First-principles data

With HSE06 hybrid DFT, we obtain for a random mixed crystal of MoxMn1−xTe2 (x = 0.85) [P6_3/mmc] a calculated band gap Eg of 0.5 eV.
With r2SCAN meta-GGA, we obtain for the apatite-type Ba5V3O12F(10-11) surface (terminated by a half-occupied layer of O over Ba, a half-occupied layer of O and O, from the bulk band edges) a valence band maximum below the vacuum level of 6.0 eV.
With r2SCAN+rVV10 with HSE06 band edges, we obtain for a substitutional Gd impurity at the Mg site in ordered MgTe0.5Se0.5 [P3m1] (position 1a, x/a = 0, y/b = 0, z/c = 0) (remark: further charges may be stable) a non-4f unpaired-electron count for net charge +1 of 0.00 and a non-4f unpaired-electron count for net charge 0 of 1.
With HSE06 hybrid DFT, we obtain for a substitutional N impurity at the O site next to a substitutional Y impurity at the Al site in alpha-Al2O3 (remark: N_O–Y_Al(+4) may not be converged; the host may rearrange around N_O–Y_Al(+4)) a defect magnetic moment μ in the q = +4 state of 1 μB.
With r2SCAN meta-GGA, we obtain for interstitial H (H_i) diffusion in Ge (diamond-cubic, q=+1) a migration energy for three-dimensional diffusion of 0.59 eV.
Calculations on Al vacancy in Al2Ge2O7 [C2/c] (in the growth that favours it most) with r2SCAN with HSE06 band edges (remark: further charges may be stable) yield a formation energy at the VBM for charge state +3 of 3.64 eV, a formation energy at the VBM for charge state +2 of 3.52 eV, a formation energy at the VBM for charge state +1 of 4.72 eV, a formation energy at the VBM for charge state 0 of 7.10 eV, a formation energy at the VBM for charge state -1 of 8.70 eV and a formation energy at the VBM for charge state -2 of 10.96 eV.
Calculations on a substitutional N impurity at the O site next to a substitutional N impurity at the O site in anatase TiO2 [I4_1/amd] with HSE06 hybrid DFT (remark: a level of N_O–N_O may be missing) yield a defect magnetic moment μ in the q = +4 state of 0 μB, a defect magnetic moment μ in the q = +2 state of 0 μB and a defect magnetic moment μ in the q = -2 state of 0 μB.
With r2SCAN with HSE06 band edges, we obtain for a substitutional N impurity at the Si site in Ga2SiSe [I-42d] a (−/+) charge transition level above the VBM of 1.23 eV and a (−/+) charge transition level below the CBM of 0.52 eV.